Calculated properties

Formula & Symmetry & System & Functional & Remark & Result \\
\hline
SrPb2N2 & P-3m1 & on the lattice of SrCa2N2 & HSEsol & - & computed band gap 0.40 eV \\
intermetallic Ca$_{8}$Mg$_{5}$Zn & Cmmm & 2 GPa & r2SCAN meta-GGA & - & density of states within about 0.4 eV of the Fermi level 0.719 states/eV per atom \\
AsGa$_{2}$In$_{2}$Sb$_{3}$ & R$\bar{3}$m & uniaxial strain ε = -1.5% along [0001] & r2SCAN-L & - & energy relative to the unstrained cell 1.435 meV/atom; uniaxial stress, positive in tension -0.601 GPa \\
intermetallic FeCu$_{7}$ & I4/mmm & - & EAM (force field) & - & shear modulus (Hill average) 43.54 GPa; Young's modulus (Hill average) 117.9 GPa; elastic constant C11 161.3 GPa; elastic constant C12 121.0 GPa; elastic constant C13 122.5 GPa; elastic constant C33 160.1 GPa \\
K3Rb3H4F2 & C2 & - & r2SCAN meta-GGA & - & hole mass (harmonic mean over directions) 1.550 m_e \\
intermetallic MgTiCu$_{4}$ & F$\bar{4}$3m & - & RPA@r2SCAN & - & formation energy -0.05 eV per atom \\
PbSSeZn & P6$_{3}$mc & - & MACE-MPA-0 (machine-learned potential) & without LO-TO splitting & highest zone-center phonon 273 cm⁻¹ \\
intermetallic Pt$_{3}$Cu$_{2}$ & R$\bar{3}$m & 20 GPa & HSE06 hybrid DFT & - & computed band gap 0.00 eV \\
potassium aluminum telluride (KAlTe$_{2}$) & Immm & - & r2SCAN meta-GGA & - & volume 39.9 Å³ per atom \\
intermetallic Ta$_{3}$Co$_{3}$Al$_{2}$ & R32 & - & HSE06 hybrid DFT & - & computed band gap 0.00 eV \\
C$_{4}$H$_{4}$N$_{8}$O$_{2}$ & P2$_{1}$/c & 4.5 GPa & rev-vdW-DF2 & - & computed band gap 1.98 eV \\
As$_{3}$Li$_{4}$PSr$_{4}$ & Pm & 3 GPa & r2SCAN meta-GGA & - & electron effective mass 0.50 electron masses \\